[r²SCAN] monoclinic SrCuAs2O7 in P2_1/c, neutral Sr vacancy (VSr), strontium chemical potential at its upper limit: formation enthalpy = 10.9 eV
[r²SCAN] triclinic Na2ZrGe2O7 in P-1, (001) facet, top layer NaO, then GeO2: energy of filled surface states above the top of the valence band = 1.17 eV, isotropic surface stress f (tensile positive) = 0.0 N/m